Computed values

Task: estimate the PET-OMAD-S (machine-learned potential) result for cubic double perovskite barium zinc tungstate.
Answer: incompressibility 135 GPa

Task: estimate the SevenNet-l3i5 (machine-learned potential) result for Co<sub>4</sub>Ta<sub>3</sub>Ge<sub>4</sub> (space group No. 71).
Answer: incompressibility 206 GPa